formula	space group	system	theory	mean distance to the nearest neighbour [Å]	distance between the film's outermost nuclei [Å]	shortest distance between two atoms [Å]
CdZn<sub>4</sub>Se<sub>4</sub>Te(100) surface	I-4m2	film thickness 4.1 Å	r²SCAN	2.421	2.822	2.367